Simulation summary

At the r2SCAN+rVV10 level, an I4mm Pb2ZrTiO6(110) [perovskite (100)]/Fm-3m LiF(100) stack shows an interface dipole barrier of 0.32 eV.
According to r2SCAN+rVV10, a Fm-3m TbTe(100)/Pn-3m Ag2O(100) stack has an interface dipole barrier of -1.77 eV.
At the r2SCAN+rVV10 level, Bi2Te2Se on ZrNBr shows an interfacial dipole step ΔV of 0.069 eV.
At the r2SCAN+rVV10 level, P21 Te2O5(001) on I41/amd TiO2(101) shows an interface dipole barrier of -0.55 eV.